Calculated properties

- Au₂GeSe₃ (Cc, #9): GGA-PBEsol smallest separation between any gold atom and another atom 2.477 Å
- AuS (P2₁/c, #14): r2SCAN+D3(BJ) smallest separation between any gold atom and another atom 2.311 Å
- Au₂SnBi (Cm, #8): r²SCAN smallest separation between any gold atom and another atom 2.737 Å
- Au₅In (P2/m, #10): r²SCAN smallest separation between any gold atom and another atom 2.877 Å